According to BEEF-vdW on rescaled rev-vdW-DF2 geometries, F substituting for one Al atom at a depth of 4.9 Å in Al/Sc-terminated Al$_3$Sc(111) (off-site relaxation of F) (remark: the same calculation in rev-vdW-DF2 missed its lab check on pure metals) has an incorporation energy of F in place of Al (F supplied by gaseous HF minus ½ H$_2$, displaced atom going to crystalline Al) of 1.04 eV.
According to BEEF-vdW on rescaled rev-vdW-DF2 geometries, C substituting for one Nb atom at a depth of 4.1 Å in Si-terminated NbSi$_2$(10-12) (off-site relaxation of C) (remark: the same calculation in rev-vdW-DF2 missed its lab check on pure metals) has a ΔE$_f$(C_Nb) vs. CH$_4$(g) − 2 H$_2$(g) and solid Nb of 7.10 eV.
At the RPBE on rescaled rev-vdW-DF2 geometries level, one Sn atom replacing one Si atom 4.2 Å under the Si-terminated (10-12) face of TaSi$_2$ (remark: the same calculation in rev-vdW-DF2 missed its lab check on pure metals) shows a substitution energy E$_{sub}$ (Sn from solid α-Sn, Si to solid Si) of 1.81 eV.
At the r2SCAN+rVV10 on rescaled rev-vdW-DF2 geometries level, Rh(100) with one Rh atom 3.7 Å below the surface replaced by Si (remark: the same calculation in rev-vdW-DF2 missed its lab check on pure metals) shows a substitution energy E$_{sub}$ (Si on the Rh site, elemental solid reference states) of -1.19 eV.
At the r2SCAN+rVV10 on rescaled rev-vdW-DF2 geometries level, Ru(10-10) with one Ru atom 4.6 Å below the surface replaced by Mo (remark: the same calculation in rev-vdW-DF2 missed its lab check on pure metals) shows a substitution energy E$_{sub}$ (Mo on the Ru site, elemental solid reference states) of -0.24 eV.
At the BEEF-vdW on rescaled rev-vdW-DF2 geometries level, one Hf atom replacing one Si atom 5.1 Å under the Si-terminated (011) face of PtSi (indexed with b < a < c) (remark: the same calculation in rev-vdW-DF2 missed its lab check on pure metals) shows a substitution energy E$_{sub}$ (Hf on the Si site, elemental solid reference states) of 0.21 eV.
At the BEEF-vdW on rescaled rev-vdW-DF2 geometries level, Mo(111) with one Mo atom 5.2 Å below the surface replaced by B (remark: the same calculation in rev-vdW-DF2 missed its lab check on pure metals) shows a substitutional impurity formation energy (μ_B set by gaseous BH$_3$ minus 3/2 H$_2$, μ_Mo by bulk solid Mo) of 1.35 eV.
At the BEEF-vdW on rescaled rev-vdW-DF2 geometries level, As in place of one Ni atom 0.2 Å below the Al/Ni-terminated NiAl(110) surface (As relaxes off the site) (remark: the same calculation in rev-vdW-DF2 missed its lab check on pure metals) shows a ΔE for host + AsH$_3$(g) → host with As replacing one Ni + 3/2 H$_2$(g) + Ni(s, ferromagnetic) of -0.40 eV and an energy change on moving the impurity to this site from an equivalent site 4.2 Å below the surface of -2.42 eV.
According to BEEF-vdW on rescaled rev-vdW-DF2 geometries, Ni_Pd in the outermost atomic layer of Pd(111) (remark: the same calculation in rev-vdW-DF2 missed its lab check on pure metals; magnetic, but relaxed without spin) has a substitution energy E$_{sub}$ (Ni from FM bulk Ni, Pd to bulk Pd) of 0.36 eV.
According to rev-vdW-DF2, Si_Co in CoAl(110) (Al/Co-terminated, site depth 0.2 Å) (remark: this method missed its lab check on pure metals) has a reaction energy for substituting Si for Co, consuming solid Si and forming ferromagnetic solid Co of 0.20 eV and an energy change on moving the impurity to this site from an equivalent site 4.1 Å below the surface of -2.00 eV.
According to RPBE on rescaled rev-vdW-DF2 geometries, substitutional Sn (Ru site, 2.2 Å deep) in Ru/Si-terminated RuSi(110) (CsCl prototype) (remark: the same calculation in rev-vdW-DF2 missed its lab check on pure metals; metastable, as a structure with a displaced host atom lies over 1 eV lower) has a substitution energy E$_{sub}$ (Sn from solid α-Sn, Ru to solid Ru) of 3.88 eV and an energy change on moving the impurity to this site from an equivalent site 4.2 Å below the surface of -0.98 eV.
According to RPBE on rescaled rev-vdW-DF2 geometries, P in place of one Si atom 1.5 Å below the Si-terminated IrSi(011) surface (axes b < a < c) (remark: the same calculation in rev-vdW-DF2 missed its lab check on pure metals) has a substitutional impurity formation energy (μ_P set by gaseous PH$_3$ minus 3/2 H$_2$, μ_Si by bulk solid Si) of 0.38 eV and an energy change on moving the impurity to this site from an equivalent site 4.5 Å below the surface of -0.10 eV.
At the BEEF-vdW on rescaled rev-vdW-DF2 geometries level, one O atom replacing one Si atom 1.5 Å under the Si-terminated (111) face of CoSi$_2$ (remark: the same calculation in rev-vdW-DF2 missed its lab check on pure metals; the thin clean slab is slightly more stable with its upper planes slid; metastable, as the impurity lies over 1 eV lower away from the site) shows a substitutional formation energy E$_f$ (μ_O from gaseous H$_2$O minus H$_2$, μ_Si from bulk solid Si) of 3.61 eV.
According to rev-vdW-DF2, Ir_Si in NiSi(111) (Ni/Si-terminated, site depth 4.9 Å) (indexed with b < a < c) (remark: this method missed its lab check on pure metals) has a substitution energy E$_{sub}$ (Ir on the Si site, elemental solid reference states) of 2.10 eV.
According to BEEF-vdW on rescaled rev-vdW-DF2 geometries, Ru in place of one Ti atom 0.2 Å below the Si/Ti-terminated Ti5Si3(0001) surface (remark: the same calculation in rev-vdW-DF2 missed its lab check on pure metals) has a substitution energy E$_{sub}$ (Ru on the Ti site, elemental solid reference states) of -0.13 eV and an energy change on moving the impurity to this site from an equivalent site 5.1 Å below the surface of -0.72 eV.
According to RPBE on rescaled rev-vdW-DF2 geometries, a single Rh-for-Mo substitution 3.1 Å under the terminating Si plane of tetragonal MoSi$_2$(112) (remark: the same calculation in rev-vdW-DF2 missed its lab check on pure metals) has a substitution energy E$_{sub}$ (Rh on the Mo site, elemental solid reference states) of 0.17 eV and an energy change on moving the impurity to this site from an equivalent site 5.0 Å below the surface of -0.28 eV.
At the r2SCAN+rVV10 on rescaled rev-vdW-DF2 geometries level, Ge replacing one Rh atom at a depth of 3.3 Å in Si-terminated RhSi(011) (MnP structure) (indexed with b < a < c) (remark: the same calculation in rev-vdW-DF2 missed its lab check on pure metals; a whole plane shifted sideways, so it may depend on the slab's size; metastable, as a structure with a displaced host atom lies lower) shows a substitution energy E$_{sub}$ (Ge on the Rh site, elemental solid reference states) of 2.96 eV.
At the BEEF-vdW on rescaled rev-vdW-DF2 geometries level, S substituting for one Mo atom at a depth of 4.1 Å in Si-terminated Mo$_3$Si(110) (remark: the same calculation in rev-vdW-DF2 missed its lab check on pure metals) shows a substitutional formation energy E$_f$ (μ_S from gaseous H$_2$S minus H$_2$, μ_Mo from bulk solid Mo) of 1.89 eV.
According to rev-vdW-DF2, Ag substituting for one Ni atom at a depth of 3.8 Å in Si-terminated NiSi$_2$(111) (remark: this method missed its lab check on pure metals; metastable, as a structure with a displaced host atom lies lower) has a reaction energy for substituting Ag for Ni, consuming solid Ag and forming ferromagnetic solid Ni of 3.30 eV.
According to r2SCAN+rVV10 on rescaled rev-vdW-DF2 geometries, Hf in place of one Al atom 2.8 Å below the Al-terminated RuAl(100) surface (remark: the same calculation in rev-vdW-DF2 missed its lab check on pure metals) has a substitution energy E$_{sub}$ (Hf on the Al site, elemental solid reference states) of -0.29 eV and an energy change on moving the impurity to this site from an equivalent site 5.8 Å below the surface of 0.18 eV.
At the r2SCAN+rVV10 on rescaled rev-vdW-DF2 geometries level, Sn in place of one Ti atom 4.2 Å below the Al-terminated γ-TiAl(110) surface (indices of the four-atom cell) (remark: the same calculation in rev-vdW-DF2 missed its lab check on pure metals; the slab may have a lower magnetic state) shows a substitution energy E$_{sub}$ (Sn from solid α-Sn, Ti to solid Ti) of 0.90 eV.
At the rev-vdW-DF2 level, one Ti atom replacing one Al atom 5.3 Å under the Al-terminated (110) face of Al$_3$Ta (remark: this method missed its lab check on pure metals) shows a substitution energy E$_{sub}$ (Ti on the Al site, elemental solid reference states) of 0.60 eV.
According to BEEF-vdW on rescaled rev-vdW-DF2 geometries, one Hf atom replacing one Al atom 1.1 Å under the Al-terminated (110) face of Al$_3$Ti (remark: the same calculation in rev-vdW-DF2 missed its lab check on pure metals) has a substitution energy E$_{sub}$ (Hf on the Al site, elemental solid reference states) of 0.54 eV and an energy change on moving the impurity to this site from an equivalent site 4.0 Å below the surface of 0.01 eV.
According to BEEF-vdW on rescaled rev-vdW-DF2 geometries, a single Sb-for-Ni substitution (site depth 0.7 Å) in Ni-terminated δ-Ni$_2$Si(100) (axis convention b < a < c, Sb relaxes away from the substitutional site) (remark: the same calculation in rev-vdW-DF2 missed its lab check on pure metals; the clean slab may be magnetic) has a ΔE for host + SbH$_3$(g) → host with Sb replacing one Ni + 3/2 H$_2$(g) + Ni(s, ferromagnetic) of -1.34 eV.